Calculated properties

Task: estimate the r²SCAN result for CaNiAgSi2 (F222).
Answer: density of electronic states g(E) within roughly 0.4 eV on either side of the Fermi level 0.498 states/eV per atom

Task: estimate the r²SCAN result for PbMg3TeSSe2 (Cm).
Answer: static dielectric constant ε$_0$ 9.5

Task: estimate the GAM result for V$_3$W$_2$ (Fmmm).
Answer: calculated band gap E$_g$ 0.00 eV

Q: What does r²SCAN give for In$_3$Al$_2$P$_3$Sb$_2$ (R3m) (sheared by +2.25% between the [11-20] and [0001] axes)?
A: The frequency of the lowest Γ-point optical mode (negative values denote imaginary frequencies) is 30.15 cm⁻¹.

Q: What does rSCAN give for WP (P-6m2) (remark: doubtful: it includes the strain energy of another functional's geometry)?
A: The ΔH$_f$ is -0.45 eV atom⁻¹.

Q: What does PBEsol give for Zr$_8$LiPdAg$_2$ (I4/mmm) (remark: without LO-TO splitting)?
A: The highest Γ-point phonon frequency is 411 cm⁻¹.

Task: estimate the PBEsol result for ScNi$_4$In (F-43m).
Answer: ΔH$_f$ -0.44 eV atom⁻¹

Q: What does PBEsol give for SrCaGa$_2$ (Amm2)?
A: The ΔH$_f$ is -0.44 eV atom⁻¹.